HSE06 band edges on the r2SCAN+rVV10 line-up run on tetragonal BaTiO3(001) film (space group P4mm) between two short-circuited RuO2-terminated SrRuO3(001) electrodes, 9 cation planes thick, ending in BaO, cubic perovskite SrRuO3 strained to fit the film, abrupt single-domain model, polarity named as it started (remark: this method missed its lab check; the film is so thin that its interfaces distort its middle; the film lost most of its polarization as it relaxed) finished: electron barrier height for polarization directed away from the interface = 1.11 eV, n-type Schottky barrier with polarisation pointing towards the interface = 1.05 eV, hole SBH at the interface on the tail side of the polarization vector = 2.17 eV, Φp (P pointing toward the interface) = 2.24 eV
B2GP-PLYP-D3(BJ)//ωB97X-D3(BJ) run on the gas-phase dissociative ionization e⁻ + BCl2(O2CH) → BCl2⁺ + O2CH + 2 e⁻ (remark: not checked against measurements) finished: thermodynamic threshold energy at 0 K = 13.00 eV
ωB97X-D3(BJ) run on gaseous BCl(OiPr), name: chloro(isopropoxo)boron finished: r(B-Cl) = 1.754 angstrom, r(B-O) = 1.325 angstrom, Cl-B-O bond angle = 122 deg
hybrid DFT (HSE06) run on polar orthorhombic (Pca21) HfO2 with V on 6.25% of the cation sites and N on 3.12% of the anion sites, stress-free, one quasi-random Hf30V2O62N2 cell (remark: not checked against measurements) finished: theoretical bandgap energy (counting any defect levels) = 3.88 eV
r2SCAN+rVV10 run on Si-doped wurtzite Al0.75Sc0.25N with Si on 18.8% of cation sites and charge-compensating vacancies on 6.25% of cation sites, stress-free, one quasi-random Al24Sc12Si9N48 cell finished: static dielectric constant in the c-plane, strain-clamped = 9.43, static dielectric constant parallel to c at constant strain, ε∥^S = 16.29
optB86b-vdW run on antiparallel HfS2 homobilayer switching from AbC AcB to AbC BaC stacking by interlayer sliding, sites lettered from the bottom, anions in capitals (remark: not checked against measurements; sensitive to the choice of valence shells) finished: shear domain wall energy γDW from the Frenkel-Kontorova model = 0.659 eV/nm, Frenkel-Kontorova tensile soliton energy = 1.025 eV/nm, tensile DW width (FK model) = 7.45 nm
PBEsol on HSE06 geometries run on InGaZnO4 (space group P2/m), magnesium–fluorine defect pair (Mg_{Zn}–F_{i}), Ga and Zn ordered in rows, charge 0, spin 1/2, about C1 symmetry, nucleus: Ga with 5 O at 1.88 to 2.12 Å, 3.55 Å from the atom with the most spin (remark: a lower, rearranged state exists; the sign means little, as η is near 1) finished: nuclear quadrupole coupling constant (NQCC) of gallium-69 = -4.38 MHz
binary-encounter-Bethe (BEB) theory on Hartree-Fock orbitals with an ωB97M-V threshold run on gaseous V(SH)4, name: tetrakis(sulfanyl)vanadium (remark: not checked against measurements; its ionization threshold is unsure; Hartree-Fock's electronic state may differ from DFT's) finished: peak total electron-impact ionisation cross-section = 18.5 Å², peak position of the electron-impact ionization cross section = 66 eV
r2SCAN-D4//ωB97X-D3(BJ) run on gaseous MoCp, name: (cyclopentadienyl)molybdenum finished: first vertical ionization energy = 6.20 eV, ionization energy (adiabatic) = 5.93 eV
r2SCAN on r2SCAN+rVV10 geometries run on gaseous bis(acetylacetonato)zinc (Zn(acac)2), C atom (bonded to H and 2 C; one of 2 alike), isolated molecule finished: Q_Bader of C (ground state) = -0.06 e, Bader atomic charge q(C) in the core-hole final state, hole charge counted = -1.28 e
DFT (LDA) run on perovskite CaTiO3 with 6 Zr for Ti in 8 formula units, one quasi-random cell, stress-free, space group P21, pseudocubic axes a ≤ b ≤ c (remark: the same calculation in r2SCAN+rVV10 missed its lab check; the cell is polar, so this may be a frozen ferroelectric's response) finished: soft-mode frequency ωs in the a direction = 197 cm-1, b-axis soft-mode frequency = 121 cm-1, soft-mode frequency along the c axis = 72 cm-1, fractional soft-mode contribution to ε_ion along a = 0.30, relative weight of the soft mode in the phonon part of the permittivity (E ∥ b) = 0.10, relative weight of the soft mode in the phonon part of the permittivity (E ∥ c) = 0.14
HSE06 on r2SCAN+rVV10 geometries run on polar orthorhombic (Pca21) HfO2 with 75% Zr on the cation sites, the dopants filling adjacent cation planes in turn, normal to the b axis, stress-free, Zr24Hf8O64 cell, uniform polarization reversal through the tetragonal structure (remark: not checked against measurements) finished: ferroelectric switching energy barrier = 49.9 meV per formula unit
r2SCAN+rVV10 run on initially unmodified, bare monoclinic HfO2(-111) in which 6.9 O per square nanometre have each given way to 2 F, 1.31 nm² cell finished: N_broken (back bonds, per cell) = 0.0
r2SCAN-D4/SMD//B3LYP-D4 run on H3O⁺-assisted Ge–O cleavage by aqueous HF in Ge(OH)2F-OSiH3 (a cluster model of oxidized SiGe), 3 further explicit waters, etchant at 1 mol/L, its parts already together, associative path (remark: this method missed its lab check) finished: Gibbs free energy of the fourth intermediate (adduct) relative to the separated reactants at 25 °C = 5.1 kJ mol⁻¹, Gibbs free energy at 25 °C of adduct intermediate Int5 referenced to the infinitely separated reactants = 10.0 kJ mol⁻¹, ΔG‡ of the Ge-O bond-breaking transition state TS6 with respect to the separated reactants at 25 °C = 33.3 kJ mol⁻¹, free energy of the product complex with respect to the isolated reactants at 25 °C = 12.3 kJ mol⁻¹
LAK on r2SCAN geometries run on amorphous InZnO_x (In/Zn = 1/2), O atom (bonded to 3 Zn; 2.81 Å from the defect) at an O vacancy holding two H (charge 0; as two H on metals; the missing O was bonded to 4 In; nearest metals In at 2.3 Å, In at 2.6 Å, In at 2.6 Å, In at 2.8 Å and Zn at 3.0 Å) (remark: such values missed their lab check; a learned potential made the glass) finished: nuclear quadrupole coupling constant C_Q of ¹⁷O = 3.42 MHz
hybrid DFT (HSE06) run on an O vacancy in amorphous In-Ga oxide (In:Ga = 1:2), mean over 6 sites with 2 In + 1 Ga around the O site (remark: a learned potential made the glass; not checked against measurements; the RPA puts such levels lower in energy; some of its traps are shallow in r2SCAN, and may ionise in a larger cell) finished: (0/2+) transition level below the conduction band = 0.41 eV, position of the +2/0 charge-state transition below the conduction band bottom, once each charge state has taken any downhill hop = 0.12 eV, +2/0 transition level below the conduction band, with both charges kept at one site = 0.44 eV